According to Boltzmann equation in r2SCAN, TiCu2Rb2S4 (space group #132) has a direction-averaged lattice contribution to the thermal conductivity at 300 K from Boltzmann transport theory at the r2SCAN level of 1.94 W m⁻¹ K⁻¹.

According to Boltzmann equation in r2SCAN, AuKO2 (space group #63) (temperature: 300) has a direction-averaged lattice contribution to the thermal conductivity at 300 K from Boltzmann transport theory at the r2SCAN level of 5.52 W m⁻¹ K⁻¹.

At the Boltzmann equation in r2SCAN level, Sr3Be2P2F4 (space group I4/mmm) (temperature: 300) shows a direction-averaged lattice contribution to the thermal conductivity at 300 K from Boltzmann transport theory at the r2SCAN level of 7.26 W m⁻¹ K⁻¹.

At the Boltzmann equation in r2SCAN level, P5S (space group #44) (temperature: 300) shows a direction-averaged lattice contribution to the thermal conductivity at 300 K from Boltzmann transport theory at the r2SCAN level of 8.00 W m⁻¹ K⁻¹.

At the Boltzmann equation in r2SCAN level, RbBeB3N4 (space group Pmm2) (temperature: 300) shows a direction-averaged lattice contribution to the thermal conductivity at 300 K from Boltzmann transport theory at the r2SCAN level of 20.11 W m⁻¹ K⁻¹, a minimum over directions of the r2SCAN lattice thermal conductivity (LTC) at 300 K of 2.71 W m⁻¹ K⁻¹, a κL,max/κL,min (r2SCAN, 300 K) of 10.8, an average frequency-normalised phonon broadening at 300 K at the r2SCAN level of 5.0 % and a relative coherence contribution to the lattice thermal conductivity at 300 K (BTE, r2SCAN) of 1 %.

According to Boltzmann equation in r2SCAN+rVV10, IrTeI (space group #12) (temperature: 300) has a direction-averaged lattice contribution to the thermal conductivity at 300 K from Boltzmann transport theory at the r2SCAN level of 10.25 W m⁻¹ K⁻¹, a r2SCAN BTE phonon thermal conductivity κph in the direction of poorest heat conduction at 300 K of 1.27 W m⁻¹ K⁻¹ and a relative coherence contribution to the lattice thermal conductivity at 300 K (BTE, r2SCAN) of 0.0 %.

At the Boltzmann equation in r2SCAN level, CaLi2SiO4 (space group #121) (temperature: 300) shows a direction-averaged lattice contribution to the thermal conductivity at 300 K from Boltzmann transport theory at the r2SCAN level of 7.84 W m⁻¹ K⁻¹, a minimum over directions of the r2SCAN lattice thermal conductivity (LTC) at 300 K of 5.81 W m⁻¹ K⁻¹, a κL,max/κL,min (r2SCAN, 300 K) of 1.5, an average frequency-normalised phonon broadening at 300 K at the r2SCAN level of 1.7 % and a relative coherence contribution to the lattice thermal conductivity at 300 K (BTE, r2SCAN) of 5 %.

According to Boltzmann equation in r2SCAN+rVV10, Zn3PICl2 (space group #6) has a direction-averaged lattice contribution to the thermal conductivity at 300 K from Boltzmann transport theory at the r2SCAN level of 1.88 W m⁻¹ K⁻¹, a r2SCAN BTE phonon thermal conductivity κph in the direction of poorest heat conduction at 300 K of 1.36 W m⁻¹ K⁻¹, an off-diagonal share of the phonon thermal conductivity at 300 K (r2SCAN including dispersion interactions) of 5 %, a mean relative phonon linewidth at 300 K (dispersion-corrected r2SCAN) of 4.1 % and a max-to-min anisotropy ratio of the phonon thermal conductivity at 300 K from r²SCAN BTE calculations of 1.63.

According to Boltzmann equation in r2SCAN+D4, HfS3 (space group #11) (temperature: 300) has a direction-averaged lattice contribution to the thermal conductivity at 300 K from Boltzmann transport theory at the r2SCAN level of 12.58 W m⁻¹ K⁻¹.

According to Boltzmann equation in r2SCAN, SrGeTeO6 (space group #149) has a direction-averaged lattice contribution to the thermal conductivity at 300 K from Boltzmann transport theory at the r2SCAN level of 10.13 W m⁻¹ K⁻¹.

At the Boltzmann equation in r2SCAN level, rutile MgF2 shows a direction-averaged lattice contribution to the thermal conductivity at 300 K from Boltzmann transport theory at the r2SCAN level of 22.31 W m⁻¹ K⁻¹. Measurements on MgF2 (P42/mnm) find a thermal conductivity of 14.6 W/(m K) (Kodak Irtran 1).

According to Boltzmann equation in r2SCAN, RbUO3Cl (space group P21/m) has a direction-averaged lattice contribution to the thermal conductivity at 300 K from Boltzmann transport theory at the r2SCAN level of 1.05 W m⁻¹ K⁻¹.

According to Boltzmann equation in r2SCAN, Zn2SrAs2 (space group #164) (temperature: 300, grain: 50) has a direction-averaged lattice contribution to the thermal conductivity at 300 K from Boltzmann transport theory at the r2SCAN level of 5.01 W m⁻¹ K⁻¹ and a lattice thermal conductivity κL at 300 K with 50 nm grains (r2SCAN) of 2.7 W m⁻¹ K⁻¹.

According to Boltzmann equation in r2SCAN+rVV10, LuOI (space group P4/nmm) has a direction-averaged lattice contribution to the thermal conductivity at 300 K from Boltzmann transport theory at the r2SCAN level of 4.71 W m⁻¹ K⁻¹, a r2SCAN BTE phonon thermal conductivity κph in the direction of poorest heat conduction at 300 K of 0.56 W m⁻¹ K⁻¹, a relative coherence contribution to the lattice thermal conductivity at 300 K (BTE, r2SCAN) of 2 %, a mean relative phonon linewidth at 300 K (dispersion-corrected r2SCAN) of 2.2 % and a maximum-to-minimum directional phonon thermal conductivity ratio at 300 K from vdW-corrected r²SCAN of 12.1.

According to Boltzmann equation in r2SCAN+rVV10, BaTlI3 (space group #62) (temperature: 300) has a direction-averaged lattice contribution to the thermal conductivity at 300 K from Boltzmann transport theory at the r2SCAN level of 0.33 W m⁻¹ K⁻¹.

According to Boltzmann equation in r2SCAN+rVV10, NbSe2Br2 (space group #12) has a direction-averaged lattice contribution to the thermal conductivity at 300 K from Boltzmann transport theory at the r2SCAN level of 3.60 W m⁻¹ K⁻¹, a r2SCAN BTE phonon thermal conductivity κph in the direction of poorest heat conduction at 300 K of 0.80 W m⁻¹ K⁻¹, a relative coherence contribution to the lattice thermal conductivity at 300 K (BTE, r2SCAN) of 2 %, a mean relative phonon linewidth at 300 K (dispersion-corrected r2SCAN) of 1.5 % and a maximum-to-minimum directional phonon thermal conductivity ratio at 300 K from vdW-corrected r²SCAN of 7.6.

According to Boltzmann equation in r2SCAN, LiTm2PS2 (space group R3m) (temperature: 300) has a direction-averaged lattice contribution to the thermal conductivity at 300 K from Boltzmann transport theory at the r2SCAN level of 5.60 W m⁻¹ K⁻¹, a minimum over directions of the r2SCAN lattice thermal conductivity (LTC) at 300 K of 1.87 W m⁻¹ K⁻¹, a κL,max/κL,min (r2SCAN, 300 K) of 4.0, an average frequency-normalised phonon broadening at 300 K at the r2SCAN level of 2.1 % and a relative coherence contribution to the lattice thermal conductivity at 300 K (BTE, r2SCAN) of 3 %.

According to Boltzmann equation in r2SCAN, InNa2O2F (space group #164) (temperature: 300) has a direction-averaged lattice contribution to the thermal conductivity at 300 K from Boltzmann transport theory at the r2SCAN level of 8.67 W m⁻¹ K⁻¹.

According to Boltzmann equation in r2SCAN, NaTaB2O6 (space group #148) (temperature: 300) has a direction-averaged lattice contribution to the thermal conductivity at 300 K from Boltzmann transport theory at the r2SCAN level of 6.41 W m⁻¹ K⁻¹.

According to Boltzmann equation in r2SCAN+rVV10, Zn10Cs2P3Br13 (space group #8) (temperature: 300) has a direction-averaged lattice contribution to the thermal conductivity at 300 K from Boltzmann transport theory at the r2SCAN level of 0.31 W m⁻¹ K⁻¹, a r2SCAN BTE phonon thermal conductivity κph in the direction of poorest heat conduction at 300 K of 0.29 W m⁻¹ K⁻¹, a max-to-min anisotropy ratio of the phonon thermal conductivity at 300 K from r²SCAN BTE calculations of 1.12, a mean relative phonon linewidth at 300 K (dispersion-corrected r2SCAN) of 5.9 % and an off-diagonal share of the phonon thermal conductivity at 300 K (r2SCAN including dispersion interactions) of 53 %.

At the Boltzmann equation in r2SCAN+rVV10 level, ErSI (space group #59) (temperature: 300) shows a direction-averaged lattice contribution to the thermal conductivity at 300 K from Boltzmann transport theory at the r2SCAN level of 2.61 W m⁻¹ K⁻¹, a r2SCAN BTE phonon thermal conductivity κph in the direction of poorest heat conduction at 300 K of 0.49 W m⁻¹ K⁻¹, a maximum-to-minimum directional phonon thermal conductivity ratio at 300 K from vdW-corrected r²SCAN of 8.3, a mean relative phonon linewidth at 300 K (dispersion-corrected r2SCAN) of 1.6 % and a relative coherence contribution to the lattice thermal conductivity at 300 K (BTE, r2SCAN) of 2 %.

At the Boltzmann equation in r2SCAN level, HgGeTeO6 (space group #149) (temperature: 300) shows a direction-averaged lattice contribution to the thermal conductivity at 300 K from Boltzmann transport theory at the r2SCAN level of 6.27 W m⁻¹ K⁻¹.

At the Boltzmann equation in r2SCAN level, Li2GeS3 (space group Imm2) (temperature: 300) shows a direction-averaged lattice contribution to the thermal conductivity at 300 K from Boltzmann transport theory at the r2SCAN level of 12.17 W m⁻¹ K⁻¹.

According to Boltzmann equation in r2SCAN, RhBO3 (space group R-3c) (temperature: 300) has a direction-averaged lattice contribution to the thermal conductivity at 300 K from Boltzmann transport theory at the r2SCAN level of 63.01 W m⁻¹ K⁻¹, a minimum over directions of the r2SCAN lattice thermal conductivity (LTC) at 300 K of 58.00 W m⁻¹ K⁻¹, a max-to-min anisotropy ratio of the phonon thermal conductivity at 300 K from r²SCAN BTE calculations of 1.13, an average relative linewidth ⟨Γ/ω⟩ at 300 K from the r2SCAN phonon Boltzmann equation of 0.6 % and a relative coherence contribution to the lattice thermal conductivity at 300 K (BTE, r2SCAN) of 1 %.

At the Boltzmann equation in r2SCAN+rVV10 level, β-V2O5 shows a direction-averaged lattice contribution to the thermal conductivity at 300 K from Boltzmann transport theory at the r2SCAN level of 6.86 W m⁻¹ K⁻¹. Experiment gives V2O5 (Pmmn) a thermal conductivity of 4.4 W/(m K) (298 K).

At the Boltzmann equation in r2SCAN level, LuNaS2 (space group #166) (temperature: 300) shows a direction-averaged lattice contribution to the thermal conductivity at 300 K from Boltzmann transport theory at the r2SCAN level of 4.57 W m⁻¹ K⁻¹, a minimum over directions of the r2SCAN lattice thermal conductivity (LTC) at 300 K of 2.38 W m⁻¹ K⁻¹, a κL,max/κL,min (r2SCAN, 300 K) of 2.4, an average frequency-normalised phonon broadening at 300 K at the r2SCAN level of 1.8 % and a relative coherence contribution to the lattice thermal conductivity at 300 K (BTE, r2SCAN) of 2 %.

According to Boltzmann equation in r2SCAN, OsFe2Ta3Sb3 (space group #119) (temperature: 300) has a direction-averaged lattice contribution to the thermal conductivity at 300 K from Boltzmann transport theory at the r2SCAN level of 16.32 W m⁻¹ K⁻¹.

At the Boltzmann equation in r2SCAN+rVV10 level, orthorhombic CaCl2 (space group Pnnm) shows a direction-averaged lattice contribution to the thermal conductivity at 300 K from Boltzmann transport theory at the r2SCAN level of 2.54 W m⁻¹ K⁻¹. As measured, it has a thermal conductivity of 0.04 W/(cm K), or 4 W/(m K).

According to Boltzmann equation in r2SCAN, ThHgLa2O6 (space group #194) (temperature: 300) has a direction-averaged lattice contribution to the thermal conductivity at 300 K from Boltzmann transport theory at the r2SCAN level of 5.85 W m⁻¹ K⁻¹.

According to Boltzmann equation in r2SCAN+rVV10, alpha-Zn2BaP2 (temperature: 300) has a direction-averaged lattice contribution to the thermal conductivity at 300 K from Boltzmann transport theory at the r2SCAN level of 3.61 W m⁻¹ K⁻¹, a r2SCAN BTE phonon thermal conductivity κph in the direction of poorest heat conduction at 300 K of 3.05 W m⁻¹ K⁻¹, a max-to-min anisotropy ratio of the phonon thermal conductivity at 300 K from r²SCAN BTE calculations of 1.54, a mean relative phonon linewidth at 300 K (dispersion-corrected r2SCAN) of 1.6 % and an off-diagonal share of the phonon thermal conductivity at 300 K (r2SCAN including dispersion interactions) of 4 %.

According to Boltzmann equation in r2SCAN, CsYS2 (space group P63/mmc) (temperature: 300) has a direction-averaged lattice contribution to the thermal conductivity at 300 K from Boltzmann transport theory at the r2SCAN level of 3.81 W m⁻¹ K⁻¹ and a relative coherence contribution to the lattice thermal conductivity at 300 K (BTE, r2SCAN) of 2 %.

At the Boltzmann equation in r2SCAN level, Pb2YSbO6 (space group C2/c) (temperature: 300) shows a direction-averaged lattice contribution to the thermal conductivity at 300 K from Boltzmann transport theory at the r2SCAN level of 1.41 W m⁻¹ K⁻¹.